DFT results

GdZrSb (space group I4/mmm, #139) by GGA-PBEsol -> phonon-limited resistivity at 300 K 45.0 μΩ cm
CeScSi-type TbTiGe by GGA-PBEsol -> phonon-limited resistivity at 300 K 75.0 μΩ cm